Relaxed structures from a DFT study of the reaction O-H* + O-Y(OH)2* → (O)2Y(OH)* + H2O (condensation; following O-H* + YCp3 → O-Y(C5H5)2* + CpH and then O-Y(C5H5)2* + H2O → O-Y(C5H5)(OH)* + CpH and then O-Y(C5H5)(OH)* + H2O → O-Y(OH)2* + CpH; the grafted Y is bonded to two O and one OH of the surface) on amorphous SiO2 with 4.1 OH per nm²

They can include metastable forms, forms that only their symmetry keeps from distorting, and reference structures, such as a clean host or a free molecule. Many lattices were held, and may come from another functional. Learned potentials proposed many of the starting structures, and made any amorphous part.

A slab (10 C, 21 H, 60 O, 29 Si and 1 Y atoms), relaxed in r2SCAN+rVV10 with the first 34 atoms held:
121
Lattice="12.0481 0 0 -0.1842 12.0409 0 0 0 27.5" pbc="T T F"
H 6.495 8.504 6
H 1.397 2.37 6.221
H 5.891 4.253 6.189
H 11.44 11.547 6.235
O 0.269 11.591 6.618
O 0.771 2.226 6.933
O 8.161 3.645 7.092
H 10.633 4.226 7.212
Si 6.606 3.958 7.436
Si 6.571 8.685 7.449
Si 0.771 0.764 7.654
O 7.192 10.182 7.743
H 2.94 4.14 7.884
Si 9.444 3.98 8.027
O 5.941 2.668 8.148
O 7.549 7.546 8.092
O 5.076 8.57 8.086
O 2.237 0.405 8.21
O 6.488 5.182 8.481
O 9.145 0.083 8.704
O 11.695 0.874 8.784
O 9.067 5.368 8.81
O 3.884 10.753 8.875
O 9.703 2.679 8.951
Si 7.654 6.183 8.968
Si 7.948 10.878 9
Si 3.326 0.06 9.347
Si 10.2 1.178 9.301
Si 4.285 9.267 9.312
O 8.806 9.659 9.647
O 2.968 8.441 9.835
O 6.863 11.426 10.101
O 5.329 9.28 10.562
O 2.308 11.819 10.685
Si 2.996 4.285 9.331
O 2.967 5.882 9.461
O 4.474 1.167 9.665
Si 5.365 2.524 9.682
O 4.376 3.756 9.986
O 1.797 3.556 10.15
O 7.324 6.451 10.526
Si 2.844 7.016 10.574
O 10.313 1.072 10.906
O 6.498 2.652 10.867
Si 9.235 9.509 11.204
O 1.409 6.793 11.301
O 10.727 10.018 11.47
O 11.732 3.218 11.581
O 4.154 7.004 11.55
Si 1.304 3.279 11.675
O 9.03 7.999 11.706
Si 7.097 11.465 11.706
O 9.028 3.161 11.779
Si 10.432 2.33 11.932
Si 7.677 7.137 11.934
Si 4.955 8.391 11.901
O 7.861 0.859 12.105
Si 7.59 2.443 12.065
O 8.237 10.406 12.095
Si 2.033 0.268 12.155
O 1.983 1.901 12.234
O 0.354 11.784 12.401
O 6.41 8.01 12.486
O 1.705 4.552 12.627
O 5.848 11.162 12.686
Si 1.174 6.092 12.753
O 3.912 9.2 12.828
Si 11.457 10.555 12.81
O 8.015 6.093 13.105
O 0.24 9.273 13.334
O 2.788 11.593 13.274
O 10.65 1.788 13.427
O 11.708 6.089 13.358
O 7.232 2.792 13.63
O 1.951 7.128 13.749
O 10.402 11.172 13.897
Si 3.347 10.219 13.954
Si 5.935 11.196 14.335
H 4.788 5.575 14.418
Si 1.141 8.412 14.377
Si 10.296 0.629 14.497
H 4.434 2.92 14.687
H 7.591 4.298 14.694
Si 8.191 6.409 14.695
O 6.167 0.685 14.783
O 8.726 0.803 14.842
H 8.045 10.644 14.768
Si 11.314 6.399 14.933
O 2.253 9.464 14.89
O 7.162 10.271 14.884
O 4.581 10.565 14.922
Si 7.379 1.745 14.953
O 9.743 6.691 15.021
H 7.27 8.49 15.134
C 4.448 5.062 15.31
O 7.247 7.533 15.322
C 4.262 3.669 15.449
O 7.689 5.006 15.364
O 0.101 7.729 15.421
O 11.237 0.75 15.804
O 11.65 5.132 15.885
H 0.509 5.021 16.19
H 11.169 1.546 16.337
O 7.278 2.542 16.291
C 4.098 5.68 16.536
H 4.137 6.742 16.745
C 3.796 3.419 16.764
Y 6.294 4.278 17.103
H 3.555 2.447 17.176
C 3.685 4.663 17.432
H 9.372 4.911 18.026
H 7.734 7.04 18.165
H 3.357 4.81 18.453
C 8.416 4.945 18.534
C 7.548 6.064 18.596
C 7.804 3.878 19.224
H 8.208 2.881 19.336
C 6.402 5.687 19.331
H 5.557 6.322 19.561
C 6.552 4.331 19.71
H 5.849 3.752 20.296

A slab (10 C, 21 H, 60 O, 29 Si and 1 Y atoms), relaxed in r2SCAN+rVV10 with the first 34 atoms held:
121
Lattice="12.0481 0 0 -0.1842 12.0409 0 0 0 27.5" pbc="T T F"
H 6.495 8.504 6
H 1.397 2.37 6.221
H 5.891 4.253 6.189
H 11.44 11.547 6.235
O 0.269 11.591 6.618
O 0.771 2.226 6.933
O 8.161 3.645 7.092
H 10.633 4.226 7.212
Si 6.606 3.958 7.436
Si 6.571 8.685 7.449
Si 0.771 0.764 7.654
O 7.192 10.182 7.743
H 2.94 4.14 7.884
Si 9.444 3.98 8.027
O 5.941 2.668 8.148
O 7.549 7.546 8.092
O 5.076 8.57 8.086
O 2.237 0.405 8.21
O 6.488 5.182 8.481
O 9.145 0.083 8.704
O 11.695 0.874 8.784
O 9.067 5.368 8.81
O 3.884 10.753 8.875
O 9.703 2.679 8.951
Si 7.654 6.183 8.968
Si 7.948 10.878 9
Si 3.326 0.06 9.347
Si 10.2 1.178 9.301
Si 4.285 9.267 9.312
O 8.806 9.659 9.647
O 2.968 8.441 9.835
O 6.863 11.426 10.101
O 5.329 9.28 10.562
O 2.308 11.819 10.685
Si 3.023 4.295 9.328
O 3.025 5.893 9.442
O 4.471 1.165 9.66
Si 5.367 2.514 9.668
O 4.392 3.751 9.992
O 1.818 3.591 10.154
O 7.34 6.411 10.545
Si 2.849 7.014 10.561
O 6.537 2.617 10.799
O 10.356 1.093 10.903
O 1.399 6.766 11.249
Si 9.197 9.485 11.218
O 11.743 3.274 11.542
O 10.676 10.022 11.514
O 4.133 7.021 11.57
O 9.051 3.188 11.746
Si 1.312 3.312 11.671
O 9.013 7.97 11.72
Si 7.104 11.496 11.702
Si 10.46 2.371 11.905
Si 4.957 8.395 11.905
O 7.972 0.862 12.039
Si 7.623 2.437 11.994
Si 7.667 7.093 11.969
Si 2.013 0.281 12.145
O 8.165 10.359 12.105
O 1.962 1.915 12.22
O 0.335 11.793 12.395
O 6.404 7.992 12.482
O 1.701 4.575 12.642
Si 1.176 6.122 12.729
O 5.845 11.337 12.705
Si 11.407 10.599 12.837
O 3.97 9.248 12.851
O 7.956 6.095 13.208
O 11.716 6.128 13.344
O 2.773 11.619 13.268
O 10.71 1.858 13.407
O 0.18 9.337 13.419
O 7.151 2.791 13.497
H 5.397 5.053 13.666
O 1.951 7.208 13.668
O 10.335 11.262 13.888
Si 3.369 10.267 13.956
Si 1.153 8.45 14.374
Si 5.934 11.331 14.355
Si 10.279 0.742 14.483
H 4.375 2.713 14.491
C 4.751 4.911 14.523
H 8.05 10.63 14.538
O 8.719 0.967 14.828
Si 8.196 6.568 14.761
O 6.176 0.793 14.895
Si 7.363 1.906 14.883
Si 11.258 6.496 14.886
O 9.743 7.021 14.887
O 2.279 9.492 14.882
O 7.169 10.384 14.852
O 4.584 10.674 14.929
C 4.217 3.677 14.957
H 7.197 8.634 15.064
H 4.53 6.977 15.336
O 7.196 7.689 15.305
C 4.29 5.923 15.402
O 0.171 7.712 15.437
H 8.189 4.417 15.654
O 11.235 0.984 15.768
O 11.311 5.189 15.838
O 7.861 5.332 15.771
H 0.065 4.66 15.873
O 7.302 2.86 16.13
C 3.428 3.923 16.109
C 3.464 5.315 16.374
H 11.01 0.564 16.6
H 2.882 3.177 16.675
Y 5.927 4.426 16.848
H 2.965 5.821 17.19
H 7.401 6.615 18.776
H 8.412 4.13 18.928
C 7.372 4.402 19.049
C 6.838 5.709 18.96
C 5.438 5.625 19.144
H 4.746 6.456 19.144
C 6.303 3.509 19.283
C 5.105 4.262 19.339
H 6.387 2.435 19.39
H 4.113 3.869 19.521

A slab (10 C, 21 H, 60 O, 29 Si and 1 Y atoms), relaxed in r2SCAN+rVV10 with the first 34 atoms held:
121
Lattice="12.0481 0 0 -0.1842 12.0409 0 0 0 27.5" pbc="T T F"
H 6.495 8.504 6
H 1.397 2.37 6.221
H 5.891 4.253 6.189
H 11.44 11.547 6.235
O 0.269 11.591 6.618
O 0.771 2.226 6.933
O 8.161 3.645 7.092
H 10.633 4.226 7.212
Si 6.606 3.958 7.436
Si 6.571 8.685 7.449
Si 0.771 0.764 7.654
O 7.192 10.182 7.743
H 2.94 4.14 7.884
Si 9.444 3.98 8.027
O 5.941 2.668 8.148
O 7.549 7.546 8.092
O 5.076 8.57 8.086
O 2.237 0.405 8.21
O 6.488 5.182 8.481
O 9.145 0.083 8.704
O 11.695 0.874 8.784
O 9.067 5.368 8.81
O 3.884 10.753 8.875
O 9.703 2.679 8.951
Si 7.654 6.183 8.968
Si 7.948 10.878 9
Si 3.326 0.06 9.347
Si 10.2 1.178 9.301
Si 4.285 9.267 9.312
O 8.806 9.659 9.647
O 2.968 8.441 9.835
O 6.863 11.426 10.101
O 5.329 9.28 10.562
O 2.308 11.819 10.685
Si 3.002 4.287 9.332
O 2.977 5.883 9.462
O 4.475 1.166 9.665
Si 5.37 2.522 9.684
O 4.382 3.755 9.987
O 1.802 3.563 10.156
O 7.315 6.448 10.524
Si 2.846 7.017 10.575
O 10.318 1.072 10.905
O 6.503 2.645 10.872
Si 9.229 9.499 11.205
O 1.411 6.79 11.302
O 10.722 10.005 11.47
O 11.733 3.224 11.575
O 4.152 7.009 11.555
Si 1.304 3.285 11.678
O 9.021 7.988 11.707
Si 7.098 11.467 11.705
O 9.035 3.158 11.789
Si 10.441 2.328 11.933
Si 7.663 7.133 11.933
Si 4.951 8.396 11.903
O 7.88 0.855 12.102
Si 7.597 2.437 12.072
O 8.228 10.395 12.097
Si 2.029 0.269 12.153
O 1.976 1.902 12.234
O 0.352 11.778 12.395
O 6.408 8.02 12.485
O 1.699 4.554 12.638
O 5.848 11.185 12.688
Si 1.176 6.097 12.759
O 3.913 9.212 12.829
Si 11.455 10.55 12.805
O 7.972 6.084 13.109
O 0.245 9.274 13.332
O 2.786 11.601 13.276
O 10.681 1.777 13.421
O 11.71 6.104 13.362
O 7.243 2.779 13.637
O 1.96 7.135 13.747
O 10.391 11.167 13.885
Si 3.349 10.23 13.956
Si 5.941 11.201 14.337
H 4.913 5.336 14.366
Si 1.15 8.417 14.376
Si 10.306 0.635 14.493
H 8.048 10.528 14.599
Si 8.182 6.444 14.687
O 6.185 0.681 14.814
O 8.739 0.79 14.846
H 7.746 4.294 14.762
Si 11.26 6.462 14.912
O 9.713 6.888 14.926
O 2.256 9.474 14.892
O 7.161 10.25 14.863
O 4.583 10.578 14.925
Si 7.399 1.743 14.965
H 4.406 2.769 14.996
H 7.186 8.464 15.152
C 4.569 4.97 15.326
O 7.17 7.504 15.329
O 7.831 5.022 15.409
O 0.111 7.741 15.423
C 4.297 3.623 15.652
O 11.27 0.886 15.766
O 11.418 5.19 15.892
H 0.243 4.845 16.099
O 7.32 2.552 16.297
C 4.296 5.765 16.468
H 4.411 6.84 16.533
H 11.022 0.527 16.619
C 3.86 3.58 17
Y 6.408 4.308 17.151
H 3.566 2.691 17.544
C 3.846 4.907 17.497
H 9.503 4.81 18.06
H 7.972 7.018 18.17
H 3.554 5.207 18.495
C 8.554 4.9 18.574
C 7.741 6.06 18.619
C 7.89 3.877 19.281
H 8.245 2.863 19.412
C 6.578 5.753 19.359
H 5.765 6.433 19.576
C 6.661 4.398 19.759
H 5.93 3.862 20.352

A slab (10 C, 21 H, 60 O, 29 Si and 1 Y atoms), relaxed in r2SCAN+rVV10 with the first 34 atoms held:
121
Lattice="12.0481 0 0 -0.1842 12.0409 0 0 0 27.5" pbc="T T F"
H 6.495 8.504 6
H 1.397 2.37 6.221
H 5.891 4.253 6.189
H 11.44 11.547 6.236
O 0.269 11.59 6.618
O 0.771 2.226 6.933
O 8.161 3.645 7.092
H 10.634 4.226 7.212
Si 6.606 3.958 7.436
Si 6.571 8.685 7.449
Si 0.771 0.764 7.654
O 7.192 10.182 7.744
H 2.94 4.14 7.884
Si 9.444 3.98 8.027
O 5.941 2.668 8.148
O 7.549 7.546 8.092
O 5.076 8.57 8.086
O 2.237 0.405 8.21
O 6.488 5.182 8.481
O 9.145 0.083 8.704
O 11.695 0.874 8.784
O 9.067 5.368 8.81
O 3.884 10.753 8.875
O 9.703 2.679 8.951
Si 7.654 6.183 8.968
Si 7.948 10.878 9
Si 3.326 0.06 9.346
Si 10.2 1.178 9.301
Si 4.285 9.267 9.312
O 8.806 9.659 9.647
O 2.968 8.441 9.835
O 6.863 11.426 10.101
O 5.329 9.28 10.562
O 2.308 11.819 10.685
Si 3.018 4.293 9.327
O 3.024 5.891 9.439
O 4.471 1.164 9.66
Si 5.364 2.515 9.667
O 4.387 3.749 9.992
O 1.811 3.589 10.15
O 7.348 6.417 10.547
Si 2.85 7.013 10.557
O 6.532 2.619 10.799
O 10.349 1.093 10.904
O 1.395 6.769 11.236
Si 9.197 9.49 11.219
O 10.674 10.037 11.507
O 11.741 3.267 11.55
O 4.132 7.017 11.567
O 9.043 3.19 11.739
Si 1.31 3.311 11.67
O 9.018 7.977 11.729
Si 7.1 11.493 11.703
Si 10.45 2.371 11.906
Si 4.958 8.391 11.903
O 7.96 0.862 12.047
Si 7.616 2.438 11.993
Si 7.674 7.095 11.975
Si 2.014 0.284 12.144
O 8.165 10.361 12.104
O 1.97 1.919 12.221
O 0.331 11.809 12.391
O 6.403 7.985 12.486
O 1.702 4.579 12.632
Si 1.169 6.123 12.714
O 5.839 11.326 12.703
O 3.965 9.241 12.847
Si 11.407 10.611 12.829
O 7.974 6.095 13.209
O 11.708 6.129 13.324
O 2.769 11.616 13.266
O 10.677 1.863 13.414
O 0.183 9.347 13.4
O 7.143 2.797 13.495
H 5.254 4.788 13.634
O 1.939 7.208 13.66
O 10.341 11.265 13.888
Si 3.363 10.261 13.952
Si 1.14 8.455 14.362
Si 5.926 11.324 14.353
Si 10.269 0.731 14.49
C 4.621 4.739 14.511
H 4.156 2.563 14.662
H 8.053 10.713 14.664
O 8.71 0.98 14.839
Si 8.196 6.511 14.78
O 6.161 0.791 14.882
Si 7.345 1.903 14.876
Si 11.327 6.425 14.903
O 2.273 9.486 14.877
O 7.164 10.392 14.864
O 4.577 10.665 14.926
O 9.773 6.774 15.002
H 7.281 8.644 15.04
C 4.047 3.568 15.052
H 4.509 6.87 15.163
C 4.228 5.835 15.317
O 7.286 7.709 15.313
O 0.152 7.72 15.42
H 7.996 4.354 15.654
O 7.711 5.295 15.748
O 11.204 0.822 15.805
O 11.636 5.122 15.82
H 0.516 4.888 15.939
O 7.263 2.857 16.125
C 3.296 3.937 16.198
H 11.114 1.599 16.362
C 3.4 5.345 16.353
H 2.742 3.261 16.839
Y 5.827 4.385 16.857
H 2.954 5.936 17.143
H 7.54 6.438 18.742
C 6.871 5.611 18.943
H 8.242 3.855 18.98
C 7.242 4.254 19.074
C 5.468 5.702 19.105
H 4.883 6.611 19.073
C 6.069 3.503 19.318
C 4.971 4.398 19.339
H 6.023 2.431 19.464
H 3.937 4.134 19.517

A slab (5 C, 17 H, 61 O, 29 Si and 1 Y atoms), relaxed in r2SCAN+rVV10 with the first 34 atoms held:
113
Lattice="12.0481 0 0 -0.1842 12.0409 0 0 0 27.5" pbc="T T F"
H 6.495 8.504 6
H 1.397 2.37 6.221
H 5.891 4.253 6.189
H 11.44 11.547 6.236
O 0.269 11.59 6.618
O 0.771 2.226 6.933
O 8.161 3.645 7.092
H 10.634 4.226 7.212
Si 6.606 3.958 7.436
Si 6.571 8.685 7.449
Si 0.771 0.764 7.654
O 7.192 10.182 7.744
H 2.94 4.14 7.884
Si 9.444 3.98 8.027
O 5.941 2.668 8.148
O 7.549 7.546 8.092
O 5.076 8.57 8.086
O 2.237 0.405 8.21
O 6.488 5.182 8.481
O 9.145 0.083 8.704
O 11.695 0.874 8.784
O 9.067 5.368 8.81
O 3.884 10.753 8.875
O 9.703 2.679 8.951
Si 7.654 6.183 8.968
Si 7.948 10.878 9
Si 3.326 0.06 9.346
Si 10.2 1.178 9.301
Si 4.285 9.267 9.312
O 8.806 9.659 9.647
O 2.968 8.441 9.835
O 6.863 11.426 10.101
O 5.329 9.28 10.562
O 2.308 11.819 10.685
Si 3.002 4.289 9.334
O 2.977 5.885 9.483
O 4.475 1.168 9.666
Si 5.37 2.524 9.681
O 4.379 3.754 9.986
O 1.801 3.565 10.156
O 7.301 6.429 10.526
Si 2.843 7.025 10.589
O 6.516 2.666 10.848
O 10.361 1.082 10.899
Si 9.218 9.481 11.206
O 1.412 6.794 11.328
O 10.732 9.935 11.456
O 11.734 3.253 11.59
O 4.134 7.038 11.587
Si 1.302 3.285 11.676
O 9.005 7.966 11.697
Si 7.126 11.497 11.711
O 9.067 3.182 11.79
Si 10.458 2.326 11.938
Si 7.644 7.121 11.932
Si 4.955 8.416 11.915
O 7.974 0.88 11.978
Si 7.626 2.445 12.027
Si 2.018 0.266 12.145
O 8.219 10.384 12.097
O 1.954 1.896 12.232
O 0.355 11.732 12.348
O 6.411 8.033 12.48
O 1.718 4.544 12.647
Si 1.201 6.086 12.78
Si 11.498 10.48 12.77
O 5.905 11.357 12.772
O 3.978 9.269 12.867
O 7.92 6.093 13.143
O 0.322 9.215 13.284
O 2.768 11.62 13.279
O 10.716 1.745 13.414
O 11.735 6.075 13.401
O 7.232 2.725 13.584
O 2.002 7.1 13.778
O 10.465 11.074 13.869
Si 3.375 10.283 13.977
Si 1.21 8.407 14.378
Si 5.96 11.332 14.429
Si 10.373 0.539 14.454
O 8.764 0.646 14.652
Si 8.19 6.584 14.673
O 9.701 7.171 14.774
H 8.017 10.641 14.842
Si 7.577 1.756 14.905
Si 11.19 6.578 14.864
O 2.3 9.474 14.898
O 7.118 10.296 14.935
O 6.282 0.777 15.034
O 4.567 10.727 14.954
H 7.116 8.552 15.136
H 7.616 4.456 15.17
O 7.136 7.589 15.316
O 0.151 7.736 15.426
O 8.131 5.195 15.537
O 11.233 0.682 15.788
O 11.035 5.318 15.9
O 7.937 2.67 16.139
H 11.675 4.597 16.082
H 11.275 1.57 16.249
O 11.264 2.991 17.022
Y 9.333 3.991 17.144
H 11.86 2.808 17.752
H 7.235 6.213 18.287
H 9.803 6.961 18.514
C 8.027 5.629 18.737
C 9.384 6.019 18.848
C 7.897 4.338 19.297
H 6.983 3.763 19.366
C 10.09 4.973 19.485
H 11.146 4.974 19.725
C 9.175 3.931 19.758
H 9.403 2.996 20.255

A slab (5 C, 17 H, 61 O, 29 Si and 1 Y atoms), relaxed in r2SCAN+rVV10 with the first 34 atoms held:
113
Lattice="12.0481 0 0 -0.1842 12.0409 0 0 0 27.5" pbc="T T F"
H 6.495 8.504 6
H 1.397 2.37 6.221
H 5.891 4.253 6.189
H 11.44 11.547 6.236
O 0.269 11.59 6.618
O 0.771 2.226 6.933
O 8.161 3.645 7.092
H 10.634 4.226 7.212
Si 6.606 3.958 7.436
Si 6.571 8.685 7.449
Si 0.771 0.764 7.654
O 7.192 10.182 7.744
H 2.94 4.14 7.884
Si 9.444 3.98 8.027
O 5.941 2.668 8.148
O 7.549 7.546 8.092
O 5.076 8.57 8.086
O 2.237 0.405 8.21
O 6.488 5.182 8.481
O 9.145 0.083 8.704
O 11.695 0.874 8.784
O 9.067 5.368 8.81
O 3.884 10.753 8.875
O 9.703 2.679 8.951
Si 7.654 6.183 8.968
Si 7.948 10.878 9
Si 3.326 0.06 9.346
Si 10.2 1.178 9.301
Si 4.285 9.267 9.312
O 8.806 9.659 9.647
O 2.968 8.441 9.835
O 6.863 11.426 10.101
O 5.329 9.28 10.562
O 2.308 11.819 10.685
Si 3.009 4.294 9.337
O 2.984 5.888 9.496
O 4.475 1.168 9.668
Si 5.373 2.522 9.681
O 4.388 3.755 9.988
O 1.813 3.563 10.162
O 7.298 6.422 10.525
Si 2.84 7.029 10.603
O 6.526 2.658 10.845
O 10.382 1.088 10.898
Si 9.217 9.467 11.201
O 1.416 6.792 11.346
O 10.743 9.904 11.418
O 11.745 3.268 11.596
O 4.132 7.052 11.6
Si 1.315 3.298 11.684
O 9.002 7.956 11.689
Si 7.139 11.505 11.71
O 9.084 3.185 11.798
Si 10.477 2.338 11.927
Si 7.643 7.11 11.933
Si 4.962 8.422 11.921
O 8.019 0.88 11.951
Si 7.642 2.439 12.017
Si 2.012 0.268 12.14
O 8.229 10.384 12.097
O 1.945 1.895 12.239
O 0.345 11.729 12.327
O 6.421 8.041 12.474
O 1.726 4.547 12.658
Si 11.535 10.431 12.715
Si 1.19 6.088 12.806
O 5.928 11.42 12.789
O 4.012 9.294 12.886
O 7.91 6.087 13.146
O 0.385 9.206 13.24
O 2.745 11.621 13.284
O 10.754 1.725 13.405
O 11.735 6.104 13.413
O 7.252 2.698 13.575
O 2.024 7.091 13.794
O 10.48 11.006 13.825
Si 3.376 10.295 13.988
Si 10.369 0.476 14.347
Si 1.216 8.387 14.384
Si 5.963 11.38 14.448
O 8.795 0.602 14.629
Si 8.202 6.627 14.665
O 9.702 7.224 14.725
H 8.002 10.6 14.77
Si 7.649 1.772 14.907
Si 11.174 6.54 14.923
O 2.301 9.478 14.903
O 7.097 10.309 14.937
O 4.553 10.799 14.959
O 6.345 0.806 15.094
H 7.096 8.587 15.103
H 7.617 4.504 15.193
O 7.125 7.627 15.283
O 0.131 7.771 15.418
O 8.097 5.261 15.566
O 11.289 0.645 15.699
O 11.061 5.309 15.911
O 8.149 2.697 16.077
H 11.35 11.871 16.147
H 11.566 2.059 16.544
H -0.025 3.57 16.494
O 11.522 2.92 17.016
Y 9.524 4.159 17.02
H 7.173 5.967 18.392
H 9.633 7.028 18.585
C 8.052 5.464 18.772
C 9.351 6.022 18.867
C 8.112 4.134 19.246
H 7.283 3.439 19.295
C 10.212 5.037 19.402
C 9.448 3.867 19.631
H 11.27 5.153 19.594
H 9.819 2.94 20.048

A slab (5 C, 17 H, 61 O, 29 Si and 1 Y atoms), relaxed in r2SCAN+rVV10 with the first 34 atoms held:
113
Lattice="12.0481 0 0 -0.1842 12.0409 0 0 0 27.5" pbc="T T F"
H 6.495 8.504 6
H 1.397 2.37 6.221
H 5.891 4.253 6.189
H 11.44 11.547 6.236
O 0.269 11.59 6.618
O 0.771 2.226 6.933
O 8.161 3.645 7.092
H 10.634 4.226 7.212
Si 6.606 3.958 7.436
Si 6.571 8.685 7.449
Si 0.771 0.764 7.654
O 7.192 10.182 7.744
H 2.94 4.14 7.884
Si 9.444 3.98 8.027
O 5.941 2.668 8.148
O 7.549 7.546 8.092
O 5.076 8.57 8.086
O 2.237 0.405 8.21
O 6.488 5.182 8.481
O 9.145 0.083 8.704
O 11.695 0.874 8.784
O 9.067 5.368 8.81
O 3.884 10.753 8.875
O 9.703 2.679 8.951
Si 7.654 6.183 8.968
Si 7.948 10.878 9
Si 3.326 0.06 9.346
Si 10.2 1.178 9.301
Si 4.285 9.267 9.312
O 8.806 9.659 9.647
O 2.968 8.441 9.835
O 6.863 11.426 10.101
O 5.329 9.28 10.562
O 2.308 11.819 10.685
Si 3.003 4.29 9.334
O 2.978 5.886 9.486
O 4.474 1.168 9.666
Si 5.37 2.523 9.679
O 4.38 3.754 9.987
O 1.802 3.568 10.157
O 7.306 6.424 10.53
Si 2.841 7.026 10.591
O 6.519 2.663 10.841
O 10.367 1.086 10.898
Si 9.216 9.48 11.207
O 1.41 6.797 11.331
O 10.729 9.937 11.457
O 11.735 3.263 11.59
O 4.13 7.041 11.592
Si 1.303 3.291 11.678
O 9.006 7.964 11.699
Si 7.129 11.5 11.71
O 9.068 3.186 11.785
Si 10.46 2.333 11.934
Si 7.647 7.116 11.936
Si 4.957 8.416 11.915
O 7.988 0.881 11.968
Si 7.629 2.443 12.018
Si 2.018 0.27 12.144
O 8.214 10.38 12.098
O 1.953 1.9 12.232
O 0.354 11.738 12.346
O 6.411 8.028 12.48
O 1.719 4.549 12.651
Si 1.201 6.09 12.785
Si 11.497 10.485 12.768
O 5.908 11.377 12.774
O 3.987 9.275 12.87
O 7.925 6.096 13.154
O 0.325 9.224 13.283
O 2.768 11.625 13.277
O 10.718 1.755 13.412
O 11.737 6.079 13.413
O 7.223 2.72 13.569
O 2.004 7.108 13.778
O 10.461 11.081 13.864
Si 3.38 10.291 13.976
Si 10.373 0.546 14.448
Si 1.215 8.417 14.377
Si 5.961 11.346 14.431
O 8.765 0.657 14.648
Si 8.195 6.598 14.682
O 9.706 7.186 14.778
H 8.019 10.643 14.826
Si 7.578 1.768 14.895
Si 11.195 6.593 14.873
O 2.306 9.482 14.897
O 7.118 10.307 14.934
O 6.285 0.788 15.044
O 4.568 10.741 14.955
H 7.113 8.57 15.12
H 7.606 4.48 15.247
O 7.137 7.609 15.31
O 0.156 7.754 15.429
O 8.142 5.225 15.574
O 11.233 0.686 15.783
O 11.047 5.345 15.924
O 7.944 2.695 16.117
H 11.679 4.61 16.092
H 11.296 1.581 16.226
O 11.313 3.013 16.981
Y 9.364 3.978 17.138
H 11.92 2.821 17.7
H 7.071 5.882 18.452
H 9.548 6.896 18.661
C 7.935 5.366 18.85
C 9.245 5.896 18.948
C 7.964 4.04 19.338
H 7.122 3.362 19.388
C 10.08 4.901 19.507
C 9.291 3.751 19.742
H 11.135 5.005 19.72
H 9.636 2.819 20.172

A slab (13 H, 62 O, 29 Si and 1 Y atoms), relaxed in r2SCAN+rVV10 with the first 34 atoms held:
105
Lattice="12.0481 0 0 -0.1842 12.0409 0 0 0 27.5" pbc="T T F"
H 6.495 8.504 6
H 1.397 2.37 6.221
H 5.891 4.253 6.189
H 11.44 11.547 6.236
O 0.269 11.59 6.618
O 0.771 2.226 6.933
O 8.161 3.645 7.092
H 10.634 4.226 7.212
Si 6.606 3.958 7.436
Si 6.571 8.685 7.449
Si 0.771 0.764 7.654
O 7.192 10.182 7.744
H 2.94 4.14 7.884
Si 9.444 3.98 8.027
O 5.941 2.668 8.148
O 7.549 7.546 8.092
O 5.076 8.57 8.086
O 2.237 0.405 8.21
O 6.488 5.182 8.481
O 9.145 0.083 8.704
O 11.695 0.874 8.784
O 9.067 5.368 8.81
O 3.884 10.753 8.875
O 9.703 2.679 8.951
Si 7.654 6.183 8.968
Si 7.948 10.878 9
Si 3.326 0.06 9.346
Si 10.2 1.178 9.301
Si 4.285 9.267 9.312
O 8.806 9.659 9.647
O 2.968 8.441 9.835
O 6.863 11.426 10.101
O 5.329 9.28 10.562
O 2.308 11.819 10.685
Si 3.013 4.294 9.336
O 2.987 5.887 9.495
O 4.473 1.167 9.667
Si 5.371 2.52 9.676
O 4.39 3.755 9.989
O 1.816 3.56 10.156
O 7.309 6.408 10.533
Si 2.836 7.029 10.601
O 6.532 2.641 10.827
O 10.383 1.091 10.897
Si 9.204 9.465 11.207
O 1.407 6.796 11.334
O 10.722 9.923 11.442
O 11.747 3.277 11.584
O 4.125 7.053 11.602
Si 1.317 3.305 11.68
O 9.001 7.952 11.692
Si 7.134 11.508 11.711
O 9.079 3.191 11.773
Si 10.475 2.352 11.913
Si 7.648 7.096 11.946
Si 4.963 8.418 11.92
O 8.028 0.876 11.968
Si 7.644 2.438 12.001
Si 2.009 0.274 12.136
O 8.207 10.374 12.101
O 1.944 1.901 12.239
O 0.34 11.743 12.333
O 6.418 8.028 12.468
O 1.731 4.558 12.646
Si 11.511 10.461 12.735
Si 1.188 6.096 12.799
O 5.912 11.44 12.782
O 4.02 9.298 12.888
O 7.916 6.094 13.179
O 0.351 9.236 13.28
O 2.737 11.624 13.284
O 10.737 1.754 13.397
O 11.737 6.104 13.412
O 7.23 2.723 13.54
O 2.02 7.115 13.772
O 10.47 11.071 13.841
Si 3.377 10.298 13.983
Si 10.351 0.534 14.373
Si 1.208 8.396 14.39
Si 5.947 11.421 14.441
O 8.795 0.7 14.714
Si 8.206 6.67 14.689
O 9.72 7.23 14.737
Si 7.599 1.848 14.903
Si 11.185 6.529 14.928
O 2.301 9.486 14.901
H 7.998 10.735 14.891
O 7.101 10.386 14.951
O 4.547 10.819 14.954
O 6.314 0.855 15.072
H 7.132 8.673 15.051
O 7.141 7.716 15.246
H 7.544 4.595 15.413
O 0.148 7.752 15.43
O 8.077 5.366 15.677
H 0.011 0.213 15.79
O 11.225 0.69 15.763
O 11.064 5.291 15.907
O 8.026 2.815 16.067
Y 9.573 4.157 16.98
H 10.993 1.599 17.131
O 10.824 2.343 17.757
H 10.657 1.989 18.635
O 9.182 4.749 18.866
H 8.908 5.23 19.643
